{"compound": "Na2CaSiO4", "space_group": "#198", "method": "r2SCAN", "magnetic moment per atom [μ_B/atom]": 0.00}
{"compound": "NbWB4", "space_group": "#191", "method": "r2SCAN", "magnetic moment per atom [μ_B/atom]": 0.00}
{"compound": "Sr2CdSb2", "space_group": "#36", "method": "HSE06", "magnetic moment per atom [μ_B/atom]": 0.00}
{"compound": "ScBe2P2", "space_group": "#164", "method": "r2SCAN", "magnetic moment per atom [μ_B/atom]": 0.00}
{"compound": "Nb4WSnC4", "space_group": "#187", "method": "r2SCAN", "magnetic moment per atom [μ_B/atom]": 0.00}
{"compound": "Sc2TcAl", "space_group": "P4/mmm", "method": "r2SCAN", "magnetic moment per atom [μ_B/atom]": 0.00}
{"compound": "Y4MgSi3", "space_group": "P-31m", "method": "r2SCAN", "magnetic moment per atom [μ_B/atom]": 0.00}
{"compound": "Be2(BO3)F", "space_group": "R32", "method": "r2SCAN+rVV10", "magnetic moment per atom [μ_B/atom]": 0.00}